Simulation summary

crystal, symmetry, theory, remark, E_f [eV per atom], measured
Au1 In9 Ni5, "P31m, No. 157", DFT-r2SCAN, -, -0.20, -
indium monoantimonide, "Cmcm, No. 63", DFT-r2SCAN, -, -0.06, "InSb (zincblende, F-43m): formation enthalpy -0.158 eV/atom (300 K)"
Al1 Cd2 Li1 Te4, "I-42m, No. 121", MACE-MPA-0+D3(BJ) (machine-learned potential), -, -0.51, -
Y6FeBi2, P-62m, DFT-r2SCAN, -, -0.53, -
C7H7NO3Te, "P-1, No. 2", rVV10, -, -0.15, -
In3 S4, "C2/m, No. 12", DFT-r2SCAN, -, -0.69, -
Al5Sb3Te3, Pmm2, DFT-r2SCAN, -, -0.38, -
Pt5 Yb1, "Cm, No. 8", DFT-PBEsol, -, -0.46, -
Ag2 Cd1 S3 Si1 Te1, "Cm, No. 8", PET-MAD-S 1.6 (machine-learned potential), -, -0.48, -
Al1 Ga1 Mg1 Pd5, "I4mm, No. 107", PET-OMat-S (machine-learned potential), -, -0.71, -
As3 Ga6 In1 P4, "R3m, No. 160", DFT-HSE06, doubtful: it includes the strain energy of another functional's geometry, -0.45, -
Ge2 Te5, "C2/m, No. 12", DFT-PBEsol, -, 0.01, -